Simulation summary

ScSnGeSbSe3S2 (#156) was studied in rVV10, where its electron effective mass equals 0.57 electron masses. Al substituting for Ga in A15 Mo3Ga (Pm-3n) (1 in 8) was studied in PET-MAD-S 1.6 (machine-learned potential), where its substitution energy equals -0.33 eV. VCoSi(010) surface (#62) (3.5 Å thick layer) was studied in r²SCAN, where its surface energy equals 2.71 J/m². Within GGA-PBE, Ga2Al3As3Sb2 (#160) (remark: doubtful: it includes the strain energy of another functional's geometry) is found to have a formation energy of -0.26 eV per atom. ZrTiNiSi3 (#38) was studied in PET-OMat-S (machine-learned potential) (remark: without LO-TO splitting), where its highest zone-center phonon equals 395 cm⁻¹. Within HSE06@PBE, a two-dimensional (2D) nanosheet of ordered In0.5Ga0.5S (#160) (2 ML) is found to have a calculated band gap of 2.25 eV. The (10-10) surface of RbC8 (P6/mmm) (17.2 Å film) was studied in LDA, where its work function equals 2.61 eV. NbVO5(100) surface (#31) (5.6 Å thick layer) was studied in GGA-PBE, where its ionization energy equals 7.25 eV. Within GGA-PBEsol, Cd2HgSeTe2 (#156) is found to have a volume of 32.3 Å³ per atom. Within GGA-PBE, ScTiB4 (#71) is found to have a density of 4.061 g/cm³, a mean distance to the nearest neighbour of 2.002 Å, a lattice constant a of 3.083 Å, a lattice constant b of 5.347 Å, a lattice constant c of 6.751 Å and a mean distance from Ti to its 12 nearest neighbours of 2.452 Å. A two-dimensional (2D) nanosheet of WMoSe3Te (#31) (1-layer-thick film) was studied in PBE+D3(BJ), where its mean distance to the nearest neighbour equals 2.565 Å, its height between the outermost atoms equals 3.576 Å, its lattice constant a equals 3.338 Å and its lattice constant b equals 5.775 Å. Li4PbSe2I2 (#123) was studied in GGA-PBEsol, where its lattice constant a equals 4.653 Å and its lattice constant c equals 11.30 Å. Within GGA-PBEsol, a neutral Cd vacancy in CdSnPAs (R3m) (28-atom cell, from the pure elements) is found to have a formation energy of 1.17 eV. ScGaAl6N8 (#216) was studied in revPBE, where its electron effective mass equals 0.53 electron masses. The point defect V(Ti)⁰ in rock-salt titanium(IV) carbide (in the titanium-rich limit, using a cell of 32 atoms) was studied in RPBE (remark: doubtful: it includes the strain energy of another functional's geometry), where its formation energy equals 8.34 eV. Within PET-OMat-S (machine-learned potential), ordered Sn0.25Si0.75C(11-20) surface (#156) (8.1 Å thick layer) is found to have a surface energy of 1.94 J/m². ordered Ga0.5In0.5Sb(11-20) surface (#156) (8.8 Å thick layer) was studied in GGA-PBE (remark: doubtful: it includes the strain energy of another functional's geometry), where its surface energy equals 0.27 J/m². PdNi3(110) surface (#47) (4.1 Å thick layer) was studied in GGA-PBEsol, where its work function equals 5.18 eV. The point defect V(Te)⁰ in a sheet of gallium germanium telluride (GaGeTe) (relative to the pure elements, supercell of 24 atoms) was studied in r²SCAN (remark: doubtful: it includes the strain energy of another functional's geometry), where its formation energy equals 2.80 eV. Ga2AlP2As(11-20) surface (#156) (4.0 Å thick layer) was studied in GGA-PBE, where its surface energy equals 0.55 J/m². Within GGA-PBE, Y2TaNbO8 (#5) is found to have a mean distance from Nb to its 4 nearest neighbours of 1.898 Å and a mean distance from Ta to its 4 nearest neighbours of 1.914 Å. Within GGA-PBEsol, barium tritelluride (BaTe3) (#113) is found to have a calculated band gap of 0.67 eV. Within GGA-PBEsol, the (11-20) surface of InGaN2 (R-3m) (6.3 Å film) is found to have a surface energy of 1.44 J/m². A sheet of CrOCl was studied in GGA-PBE, where its mean in-plane Young's modulus of the sheet equals 127.9 N/m and its largest spin moment on one atom equals 2.419 μB.